DFT results

HSE06 hybrid DFT run on monoclinic RbCdSbBr2Cl4 [C2] finished: calculated VBM–CBM gap = 4.1 eV
GGA-PBEsol run on BaLaS2F [P4/nmm] finished: calculated VBM–CBM gap = 0.3 eV